- trigonal Ge2Bi2Te5, -0.8% biaxial strain in the (0001) plane: PBEsol hole eff. mass (directional harmonic avg.) 0.143 m_0
- tetragonal AlHg2LiSe4 (#121): PET-OMat-S (machine-learned potential) E_form -0.6 eV/atom